Computed values

Within DFT-r2SCAN, half-Heusler MnCoTe (uniaxially strained by +3% along [111]) is found to have a total magnetic moment per atom of 1.33 μ_B/atom.

Pb2CdSnTe4 (space group No. 10) was studied in SevenNet-0 (machine-learned potential), where its G_H equals 17.00 GPa, its Young's modulus E in the Hill approximation equals 44.36 GPa, its Poisson's ratio (Voigt–Reuss–Hill average) equals 0.305, its v_L (polycrystal) equals 2.885 km/s, its isotropic aggregate V_S equals 1.528 km/s and its elastic Debye temperature θ_D equals 158.6 K.

KRb3Ag2Sb2 (space group No. 6) was studied in DFT-r2SCAN, where its volume equals 37.1 A^3/atom.

SrPbFeBiO6 (space group F-43m) was studied in PBEsol+U (remark: not the ground state), where its total magnetic moment per atom equals 0.50 μ_B/atom.

Pt5Ni (space group No. 123) was studied in DFT-HSE06 (remark: doubtful), where its lowest optical phonon frequency at Γ (imaginary shown as negative) equals -143.0 cm⁻¹.

Hf2TiRh (space group No. 123) (with the lattice vectors of Hf2ZrRh) was studied in r2SCAN-L, where its density of states N(E) averaged over approximately E_F ± 0.2 eV equals 1.242 states/eV per atom.

Within rVV10, PNO2F6 (space group No. 65) (at 1 GPa) is found to have a volume of 11.3 A^3/atom.

L12 FePt3 (space group Pm-3m) (+0.8% biaxial strain in the (001) plane) was studied in PBEsol+DMFT (remark: not the ground state), where its max. long-lived d moment (PM state) equals 2.916 Bohr magnetons and its maximum short-time (τ = 0) d-shell moment equals 3.052 Bohr magnetons.

Mn2Hg2SeTe3 (space group No. 156) was studied in rSCAN (remark: not the ground state), where its total magnetic moment per atom equals 1.25 μ_B/atom.

Within PBEsol+DMFT, ZrMoNi2Ge4 (space group No. 99) is found to have a max. long-lived d moment (PM state) of 0.137 Bohr magnetons, a maximum short-time (τ = 0) d-shell moment of 1.756 Bohr magnetons and a mass enhancement m*/m of 1.280.

Within HISS+SOC, HfSe2Cl2 (space group P-1) is found to have a calculated energy gap of 2.66 eV.

K2YSbTe4 (space group No. 10) was studied in rSCAN, where its calculated energy gap equals 1.45 eV.

IrRh2 (space group No. 71) was studied in PBEsol+DMFT, where its calculated energy gap equals 0.00 eV.

Within HISS, Nb5Fe (space group No. 65) is found to have a lowest optical phonon frequency at Γ (imaginary shown as negative) of 157.5 cm⁻¹.

Hf3TiIn (space group No. 44) (uniaxially strained by +1% along [100]) was studied in DFT-PBEsol (remark: without LO-TO splitting), where its maximum zone-center phonon frequency (no LO-TO splitting) equals 215 cm⁻¹.

SrNiMnZn (space group No. 160) was studied in DFT-r2SCAN, where its volume equals 21.6 A^3/atom.

TiN (space group No. 63) (with the lattice vectors of MoN) was studied in HSE12, where its calculated energy gap equals 0.00 eV. As measured, unstrained TiN (phase not stated) has a band gap of 0 eV (metallic, no gap).

Within AM05, MgCu2GeTe2Se2 (space group No. 42) is found to have a volume of 25.9 A^3/atom.

ScAl4Sb4P (space group No. 82) was studied in DFT (LDA), where its formation energy equals -0.27 eV atom⁻¹.

Within PET-OMAD-S (machine-learned potential), TiMoCN (space group No. 157) is found to have a B_0 of 263 GPa.

wurtzite MgSe (space group P63mc) (+2% biaxial strain in the (0001) plane, other dimensions held) was studied in G0W0+BSE, where its RI at 589 nm (incl. excitons) equals 2.221. As measured, unstrained MgSe (rock salt, Fm-3m) has a refractive index of 2.44 (at 589 nm).

Within DFT (LDA), CsTlGeCl5Br (space group No. 44) (remark: doubtful) is found to have a harmonic mean of the directional hole effective masses of 1.306 m₀.

Within DFT (LDA), MgAg2GeSe4 (space group No. 121) (with the lattice vectors of MgAg2SnSe4) is found to have a calculated energy gap of 0.00 eV.

SrPb2Bi (space group No. 123) was studied in OFR2 (remark: doubtful), where its density of states N(E) averaged over approximately E_F ± 0.2 eV equals 0.576 states/eV per atom.